1. OsCl4 [Cmmm]: r2SCAN+rVV10 mean Bader charge (Os) 1.48 e, mean Bader charge (Cl) -0.37 e
2. RaP3 [P2_1/c]: r2SCAN+rVV10 mean Bader charge (Ra) 1.45 e, mean Bader charge (P) -0.48 e
3. Ir2YGeSi [P4/nmm]: r2SCAN meta-GGA mean Bader charge (Y) 1.83 e, mean Bader charge (Ir) -1.67 e, mean Bader charge (Ge) 0.29 e, mean Bader charge (Si) 1.22 e
4. ordered Rb1.5K0.5PdAs [Pm]: r2SCAN+rVV10 mean Bader charge (Rb) 0.71 e, mean Bader charge (K) 0.75 e, mean Bader charge (Pd) -0.46 e, mean Bader charge (As) -0.98 e
5. PbSe6Br2 [C2/m]: r2SCAN+rVV10 mean Bader charge (Pb) 1.11 e, mean Bader charge (Se) 0.02 e, mean Bader charge (Br) -0.61 e
6. NaVNH3O3 [P6_3]: r2SCAN meta-GGA mean Bader charge (Na) 0.89 e, mean Bader charge (V) 2.20 e, mean Bader charge (O) -1.08 e, mean Bader charge (N) -1.30 e, mean Bader charge (H) 0.48 e
7. BeRb4Sb2 [R-3m]: r2SCAN+rVV10 mean Bader charge (Rb) 0.73 e, mean Bader charge (Be) 1.35 e, mean Bader charge (Sb) -2.14 e
8. CaTi4O8 [C2/m]: r2SCAN+U mean Bader charge (Ca) 1.64 e, mean Bader charge (Ti) 2.19 e, mean Bader charge (O) -1.30 e
9. GaSiSe [R-3m]: r2SCAN+rVV10 mean Bader charge (Ga) 0.77 e, mean Bader charge (Si) -0.03 e, mean Bader charge (Se) -0.74 e
10. EuSbO2I [Cmcm]: r2SCAN meta-GGA mean Bader charge (Eu) 1.58 e, mean Bader charge (Sb) 1.85 e, mean Bader charge (O) -1.35 e, mean Bader charge (I) -0.75 e
11. SnAg2BaSb2 [P-3m1]: r2SCAN+rVV10 mean Bader charge (Ba) 1.30 e, mean Bader charge (Ag) -0.18 e, mean Bader charge (Sn) 0.44 e, mean Bader charge (Sb) -0.69 e
12. KIO3 [R3c]: r2SCAN meta-GGA mean Bader charge (K) 0.89 e, mean Bader charge (I) 2.67 e, mean Bader charge (O) -1.19 e
13. ordered Bi2Se2.5S0.5 [C2/m]: r2SCAN+rVV10 mean Bader charge (Bi) 1.15 e, mean Bader charge (Se) -0.72 e, mean Bader charge (S) -0.97 e
14. Ga2InNi [Cmcm]: r2SCAN meta-GGA mean Bader charge (Ni) -0.60 e, mean Bader charge (In) 0.49 e, mean Bader charge (Ga) 0.06 e
15. PtSnTe4 [P2/m]: r2SCAN+rVV10 mean Bader charge (Pt) -0.39 e, mean Bader charge (Sn) 0.81 e, mean Bader charge (Te) -0.10 e
16. CaCoF4 [I4/mcm]: r2SCAN+U mean Bader charge (Ca) 1.69 e, mean Bader charge (Co) 1.56 e, mean Bader charge (F) -0.81 e
17. ordered Rb0.5K1.5CdSn [Pm]: r2SCAN meta-GGA mean Bader charge (Rb) 0.70 e, mean Bader charge (K) 0.74 e, mean Bader charge (Cd) -0.31 e, mean Bader charge (Sn) -1.14 e
18. AgIr5S8 [F-43m]: r2SCAN meta-GGA mean Bader charge (Ag) 0.43 e, mean Bader charge (Ir) 0.56 e, mean Bader charge (S) -0.40 e
19. V6CoNi [Pm-3]: r2SCAN meta-GGA mean Bader charge (V) 0.52 e, mean Bader charge (Co) -1.62 e, mean Bader charge (Ni) -1.53 e
20. In3PdCa2 [Pmm2]: r2SCAN meta-GGA mean Bader charge (Ca) 1.37 e, mean Bader charge (Pd) -1.10 e, mean Bader charge (In) -0.55 e
21. Cs2CaVCl6 [Fm-3m]: r2SCAN+U+rVV10 mean Bader charge (Cs) 0.87 e, mean Bader charge (Ca) 1.59 e, mean Bader charge (V) 1.47 e, mean Bader charge (Cl) -0.80 e
22. C13H15NO3 [P-1]: r2SCAN+rVV10 mean Bader charge (C) 0.29 e, mean Bader charge (H) 0.08 e, mean Bader charge (O) -1.21 e, mean Bader charge (N) -1.36 e
23. Fe2P3Se [Pm]: r2SCAN meta-GGA mean Bader charge (Fe) 0.45 e, mean Bader charge (P) -0.20 e, mean Bader charge (Se) -0.31 e
24. MgAu6Ge [I4/mmm]: r2SCAN meta-GGA mean Bader charge (Mg) 1.65 e, mean Bader charge (Au) -0.36 e, mean Bader charge (Ge) 0.49 e